NH3 adsorbed on Ru(10-15) precovered with 1.2 dmpd per nm², 1.69 nm² cell, dmpd: 2,4-dimethylpentadienyl
functional: RPBE//rev-vdW-DF2
remark: the same calculation in rev-vdW-DF2 missed its lab check on clean surfaces; the clean surface's cell may differ in width
change in adsorption energy relative to the clean surface (positive = weaker binding): 0.12 eV